Calculated properties

r2SCAN predicts that monoclinic TiSn3Ge4O16 in No. 3 has a density of 6.41 g/cm³, an energy above competing phases of 40 meV/atom and a cohesive energy of 5.13 eV/atom.
r2SCAN predicts that monoclinic NaB5C10N5 in No. 8 has a density of 2.16 g/cm³, an energy above competing phases of 25 meV/atom, a cohesive energy of 6.92 eV/atom and a states at Fermi level of 0.10 per eV per atom.
r2SCAN gives ZrGe2 in Cmcm a density of 7.17 g/cm³, a cohesive energy of 5.11 eV/atom and a states at Fermi level of 0.259 per eV per atom.
r2SCAN+rVV10 predicts that trigonal BiGeTe3 in No. 162 has a density of 6.48 g/cm³, an energy above competing phases of -28 meV/atom and a cohesive energy of 3.01 eV/atom.
r2SCAN+U gives CuNi4O5 in P-1 a density of 6.82 g/cm³.
r2SCAN+rVV10 gives tetragonal AgZn2GaTe4 in No. 121 a density of 5.83 g/cm³, an energy above competing phases of 4 meV/atom and a cohesive energy of 2.84 eV/atom.
r2SCAN gives hexagonal Mg2ZnN2 in No. 194 a density of 3.88 g/cm³, an energy above competing phases of 9 meV/atom and a cohesive energy of 3.56 eV/atom.
r2SCAN+rVV10 predicts that BiCdI2 in P-3m1 has a density of 6.48 g/cm³, an energy above competing phases of 28 meV/atom and a cohesive energy of 2.20 eV/atom.
PBEsol predicts that cubic Mg3GaN in No. 221 has a density of 3.36 g/cm³, an energy above competing phases of 72 meV/atom and a states at Fermi level of 0.30 per eV per atom.
r2SCAN+U predicts that orthorhombic BaPb3Fe2Nb2O12 in No. 39 has a density of 7.84 g/cm³ and an energy above competing phases of 15 meV/atom.
r2SCAN predicts that hexagonal V2GeC in No. 194 has a density of 6.60 g/cm³, an energy above competing phases of -20 meV/atom, a cohesive energy of 5.75 eV/atom and a states at Fermi level of 0.62 per eV per atom. Measurements on V2GeC (P63/mmc) find a density of 6.49 g/cm³ (theoretical density from lattice parameters).
r2SCAN predicts that monoclinic Ba7Cd2Zn4Hf4O21 in No. 8 has a density of 7.05 g/cm³, an energy above competing phases of 94 meV/atom and a cohesive energy of 5.59 eV/atom.
r2SCAN+D4 predicts that trigonal Li6BiTe2 in No. 164 has a density of 4.03 g/cm³, an energy above competing phases of 73 meV/atom and a states at Fermi level of 0.19 per eV per atom.
r2SCAN+U predicts that double perovskite Sr2NiWO6 in No. 87 has a density of 6.94 g/cm³ and an energy above competing phases of -33 meV/atom. When Sr2NiWO6 (tetragonal double perovskite, I4/m) is measured, the density is 6.97 g/cm³ (powder, nanostructure, 292 K, X-ray density, nanocrystalline, 49 nm crystallites, XRD Rietveld refinement).
r2SCAN predicts that tetragonal BaWS4 in No. 88 has a density of 4.31 g/cm³, an energy above competing phases of 65 meV/atom and a cohesive energy of 4.86 eV/atom.
r2SCAN+U+rVV10 predicts that monoclinic V3(O2)F13 in No. 11 has a density of 2.96 g/cm³.